| Formula | Case | Method | Remark | Lowest segregation energy E_seg,min with respect to the most stable solute site in bulk Mo (negative if bound) [eV] |
|---|---|---|---|---|
| F-decorated Σ17 [001](530) symmetric tilt GB of bcc-Mo | 1.15 solute atoms per nm² | r²SCAN | this method missed its lab check | -2.38 |